First-principles data

calcium manganese pyrophosphate (CaMnP2O7) in P21/c
functional: r²SCAN+U
average Bader volume of Ca: 12.4 Å³
average Bader volume of Mn: 10.9 Å³
average Bader volume of P: 2.8 Å³
average Bader volume of O: 15.4 Å³

CsMgUBr6 in P-31c
functional: r²SCAN+U
average Bader volume of Cs: 40.7 Å³
average Bader volume of Mg: 6.1 Å³
average Bader volume of U: 23.1 Å³
average Bader volume of Br: 42.5 Å³

NaTlGe2Cl6 in C2/c
functional: r²SCAN+rVV10
average Bader volume of Na: 10.2 Å³
average Bader volume of Tl: 32.0 Å³
average Bader volume of Ge: 21.1 Å³
average Bader volume of Cl: 32.2 Å³

Na4Si2Te5 in P-1
functional: r²SCAN+rVV10
average Bader volume of Na: 10.5 Å³
average Bader volume of Si: 16.4 Å³
average Bader volume of Te: 50.8 Å³

ordered TlIn0.5Al0.5Te2 in C2
functional: r²SCAN+rVV10
average Bader volume of Tl: 32.9 Å³
average Bader volume of In: 23.8 Å³
average Bader volume of Al: 8.9 Å³
average Bader volume of Te: 46.2 Å³

LiTl2CuCl4 in Fddd
functional: r²SCAN+rVV10
average Bader volume of Li: 3.2 Å³
average Bader volume of Tl: 31.0 Å³
average Bader volume of Cu: 14.0 Å³
average Bader volume of Cl: 29.0 Å³

Ba8Ni2Au in C2/m
functional: DFT-r2SCAN
average Bader volume of Ba: 49.7 Å³
average Bader volume of Ni: 41.3 Å³
average Bader volume of Au: 54.5 Å³

YPdAuSn in F-43m
functional: DFT-r2SCAN
average Bader volume of Y: 14.3 Å³
average Bader volume of Pd: 21.3 Å³
average Bader volume of Au: 24.0 Å³
average Bader volume of Sn: 21.3 Å³

benitoite-type KCdP3O9
functional: DFT-r2SCAN
average Bader volume of K: 20.5 Å³
average Bader volume of Cd: 14.2 Å³
average Bader volume of P: 2.9 Å³
average Bader volume of O: 17.1 Å³

Rb2AuBr in Cmcm
functional: r²SCAN+rVV10
average Bader volume of Rb: 29.6 Å³
average Bader volume of Au: 42.3 Å³
average Bader volume of Br: 48.1 Å³

BiScO4 in P2/c
functional: DFT-r2SCAN
average Bader volume of Bi: 12.6 Å³
average Bader volume of Sc: 8.5 Å³
average Bader volume of O: 13.7 Å³

Mg5Al9 in R-3m
functional: DFT-r2SCAN
average Bader volume of Mg: 7.5 Å³
average Bader volume of Al: 25.5 Å³

Rb2KHg3F12 in C2/m
functional: DFT-r2SCAN
average Bader volume of Rb: 27.2 Å³
average Bader volume of K: 19.3 Å³
average Bader volume of Hg: 17.1 Å³
average Bader volume of F: 16.5 Å³

YbLuRh4 in F-43m
functional: DFT-r2SCAN
average Bader volume of Yb: 14.6 Å³
average Bader volume of Lu: 14.3 Å³
average Bader volume of Rh: 18.5 Å³

K3Cr3TiO8 in R-3m
functional: r²SCAN+U
average Bader volume of K: 16.7 Å³
average Bader volume of Cr: 8.0 Å³
average Bader volume of Ti: 6.8 Å³
average Bader volume of O: 13.4 Å³

YSc2PtGa3Ge2 in Amm2
functional: DFT-r2SCAN
average Bader volume of Y: 15.3 Å³
average Bader volume of Sc: 11.9 Å³
average Bader volume of Pt: 24.6 Å³
average Bader volume of Ga: 16.8 Å³
average Bader volume of Ge: 25.3 Å³

MgPt2Zn in I4/mmm
functional: DFT-r2SCAN
average Bader volume of Mg: 4.9 Å³
average Bader volume of Pt: 21.4 Å³
average Bader volume of Zn: 11.2 Å³

Na3Ce2VSe6 in C2/m
functional: r²SCAN+rVV10
average Bader volume of Na: 9.5 Å³
average Bader volume of Ce: 20.0 Å³
average Bader volume of V: 12.7 Å³
average Bader volume of Se: 36.1 Å³

Mg6IrZn5 in P2/m
functional: DFT-r2SCAN
average Bader volume of Mg: 6.1 Å³
average Bader volume of Ir: 35.8 Å³
average Bader volume of Zn: 25.5 Å³

TbPt2In in P63/mmc
functional: DFT-r2SCAN
average Bader volume of Tb: 16.1 Å³
average Bader volume of Pt: 23.4 Å³
average Bader volume of In: 17.9 Å³

C4H7ONICl in P-1
functional: r²SCAN+rVV10
average Bader volume of C: 7.8 Å³
average Bader volume of H: 6.1 Å³
average Bader volume of O: 16.0 Å³
average Bader volume of N: 11.2 Å³
average Bader volume of I: 39.2 Å³
average Bader volume of Cl: 32.0 Å³

Ca3Rh2H in C2/c
functional: DFT-r2SCAN
average Bader volume of Ca: 15.1 Å³
average Bader volume of Rh: 33.8 Å³
average Bader volume of H: 6.5 Å³

Ca2Cu2Al in Immm
functional: DFT-r2SCAN
average Bader volume of Ca: 15.1 Å³
average Bader volume of Cu: 25.6 Å³
average Bader volume of Al: 23.9 Å³

RbLu(SeO3)2 in P63mc
functional: DFT-r2SCAN
average Bader volume of Rb: 26.2 Å³
average Bader volume of Lu: 11.8 Å³
average Bader volume of Se: 16.3 Å³
average Bader volume of O: 16.7 Å³